## KGdCuWO6 (space group P2_1)
r2SCAN results
B0: 75 GPa

## magnesium tantalum oxide (MgTa2O4) (space group Pnnm)
r2SCAN results
B0: 187 GPa

## Hf8Ge4Si6SbTe (space group Amm2)
r2SCAN results
B0: 125 GPa

## Ni8Cu3Ga4Sn2Ge2 (space group R-3m)
r2SCAN results
B0: 143 GPa

## MnGe16MoSi6O48 (space group P1)
r2SCAN results
B0: 38 GPa

## Ag2SiSeS2 (space group Cmc21)
r2SCAN results
B0: 56 GPa

## clinopyroxene zinc metasilicate
r2SCAN+rVV10 results
B0: 99 GPa
measured: bulk modulus = 75 GPa (clinopyroxene HT-C2/c)

## silver copper iodide (AgCuI2) (space group I-42d)
r2SCAN results
B0: 36 GPa

## MnCo2Ir5 intermetallic (space group Amm2)
r2SCAN results
B0: 273 GPa

## titanium tantalum boride (TiTa2B6) (space group P6/mmm)
r2SCAN results
B0: 300 GPa

## AlGeTe (space group R-3m)
r2SCAN+rVV10 results
B0: 31 GPa

## Cs2GaAlSe4 (space group C2)
r2SCAN results
B0: 14 GPa

## Ni4O2(OH)3F (space group P2/m)
r2SCAN+U results
B0: 99 GPa

## lanthanum yttrium selenide (La3YSe6) (space group R-3)
r2SCAN results
B0: 52 GPa

## hexagonal Laves phase HfAl2
PBEsol results
B0: 125 GPa

## YbIrIn (space group Pnma)
r2SCAN results
B0: 106 GPa

## zirconium niobium oxide (ZrNb2O7) (space group C2/c)
r2SCAN results
B0: 132 GPa

## Co4AlSi3 (space group R3)
r2SCAN results
B0: 214 GPa

## Li5Ag4AuSc6In4O20 (space group C2/m)
r2SCAN results
B0: 116 GPa

## CsPt2CuSi (space group I-4m2)
r2SCAN results
B0: 28 GPa

## CaNb2Ga4 intermetallic (space group I4/mmm)
r2SCAN results
B0: 108 GPa

## HgPt4Te3 (space group Pm)
r2SCAN results
B0: 48 GPa

## barium scandium indium oxide (Ba2Sc5In3O2) (space group I4/mmm)
r2SCAN results
B0: 43 GPa

## AgAlP2S6 (space group P21)
r2SCAN+rVV10 results
B0: 35 GPa